First-principles data

Ba2RuIrGa6 (space group Fm-3m); GGA-PBEsol; unit-cell edge length a: 9.609 Å
Zr₄TaNb₄V₃N₄ (space group I4mm); SevenNet-l3i5 (machine-learned potential); bulk modulus: 184 GPa
ScSeS(100) slab (space group P2₁), 3.7 Å film; GGA-PBEsol (remark: doubtful: the cell's symmetry or starting geometry may have kept it from a lower structure); density of states N(E) averaged over approximately EF ± 0.2 eV: 0.176 states/eV per atom
LaSn, (001) film, about 13 Å thick, with Eu for the outermost La; r²SCAN; density of states N(E) averaged over approximately EF ± 0.2 eV: 0.798 states/eV per atom; spin polarisation near the Fermi level: -2.17 %; largest local spin magnetic moment μ_spin: 7.011 μ_B
CaCo2Si2N (space group I4/mmm), (100) surface, 3.7 Å film; GGA-PBEsol; work function Φ: 4.15 eV
ZnInNO(010) slab (space group Pmc2₁), 11.6 Å film; HISS+SOC; E_vac − E_VBM: 6.45 eV
hafnium cobalt arsenide HfCoAs (space group Pnma); r²SCAN; unit-cell edge length a: 6.431 Å; lattice parameter b: 3.797 Å; length of lattice vector c: 7.194 Å; mass density: 11.81 g/cm^3; mean nearest-neighbour distance: 2.481 Å; minimum atomic pair distance r_min: 2.371 Å
silver manganese bromide AgMnBr₃ (space group C2/m), neutral Ag vacancy defect, 30-atom cell, from the pure elements; GGA-PBEsol; E_form: 0.12 eV
K₂NaBP₂ (space group C2/m), substitutional Rb on the K site (6-fold site), 1 in 12; r2SCAN-L; calculated largest gap near EF: 2.003 eV; calculated energy separation between the highest filled and lowest empty states: 2.003 eV
Rh-Co-Ni-Al compound RhCoNi₄Al₆ (space group Pmm2), neutral antisite Co on the Al sublattice (next to 6 Al, 2 Co, 4 Ni and 2 Rh), 24-atom cell, from the pure elements; r²SCAN; E_form: 1.64 eV
MoIr5Al4 (space group P4/mmm), (101) surface, 11.4 Å film; HSE (remark: doubtful: it includes the strain energy of another functional's geometry); surface energy: 2.99 J m-2
Sc-Ta-Au compound ScTaAu₈ (space group P4/m); HISS+SOC; density of states N(E) averaged over approximately EF ± 0.4 eV: 0.240 states/eV per atom; TaAu₄–ScAu₄ mixing energy (I4/m endmembers as reference): -33.12 meV per atom
barium indium tantalum oxide BaInTaO₅ (space group C2/c), neutral antisite In on the Ta sublattice, 32-atom cell, from the pure elements; LAK (remark: doubtful: it includes the strain energy of another functional's geometry); E_form: 9.47 eV
Fe-Sn compound Fe₃Sn (space group Pm3̄m), (111) surface plane, 6.5 Å film; PET-OMat-S (machine-learned potential); surface energy: 1.22 J m-2
Sc2InN3 (space group Pmmn), (010) surface, 6.8 Å film; r2SCAN+SOC; EA: 2.53 eV
Sr-Ca-Au compound SrCa₄Au₂, thin (001)-oriented layer, about 8 Å thick (on the ordered crystal's own axes), with Y for the outermost Ca; r²SCAN; work function Φ: 2.65 eV